At the HSE06@PBE level, hexagonal La2O3 (space group P-3m1) (-0.8% biaxial strain in the (0001) plane) shows a calculated band gap E$_g$ of 5.8 eV. When unstrained La2O3 (P-3m1) is measured, the band gap is 6.0 eV.

At the DFT (r2SCAN) level, Co$_2$CuSn (space group F-43m, No. 216) (external pressure of 1.5 GPa) shows a total magnetic moment per atom of 0.8 Bohr magnetons per atom.

At the DFT (r2SCAN) level, LiPdGa2 (space group Fm-3m) (+1.6% biaxial strain in the (001) plane) (remark: without LO-TO splitting) shows a highest phonon wavenumber at q = 0 (without LO–TO splitting) of 357 cm-1.

According to DFT (LDA), wurtzite ZnTe (space group P63mc) has a K$_0$ of 50 GPa. Experimentally, ZnTe (zincblende, F-43m) has a bulk modulus of 51 GPa.

At the DFT-PBE level, Ga2CS (space group P3m1) shows a C$_{44}$ of 32.19 GPa, a polycrystalline longitudinal sound velocity of 5.740 km s⁻¹, a shear sound speed (polycrystalline) of 3.355 km s⁻¹ and a θ$_D$^el of 431.8 K.

According to GFN1-xTB (tight binding), NbW$_3$S$_7$Se (space group Pm, No. 6) (under uniaxial strain of -1% in the [100] direction) has an electronic density of states near the Fermi level (within about 0.4 eV) of 0.325 states/eV per atom, an energy difference ΔE with respect to the unstrained lattice of 0.849 meV/atom and a uniaxial stress (+ tensile, − compressive) of -1.697 GPa.

At the DFT (r2SCAN) level, CrNbS$_4$ (space group Cmmm, No. 65) (ferromagnetic (001) planes stacked antiferromagnetically) shows a calculated band gap E$_g$ of 0.0 eV.

At the PET-OMat-S+D3(BJ) (machine-learned potential) level, MgZn$_5$O$_6$ (space group P3m1, No. 156) shows a mean atomic volume of 12 Å3/atom.

At the DFT-PBEsol level, cubic perovskite PbMoO$_3$ (space group Pm-3m, No. 221) shows an electronic density of states near the Fermi level (within about 0.2 eV) of 0.403 states/eV per atom.

According to DFT-PBE, Y$_2$Cl$_3$ (yttrium sesquichloride) (space group C2/m, No. 12) (ε$_{biax}$ = +2.4% in the (001) plane) (remark: doubtful) has a conduction-band effective mass of 2.34 m_0.

According to DFT (r2SCAN), TaNbMo2Al12 (space group Pmmm) has an electronic density of states near the Fermi level (within about 0.4 eV) of 0.370 states/eV per atom.

At the PBE0@PBE level, a sheet of BN shows a calculated band gap E$_g$ of 6.3 eV.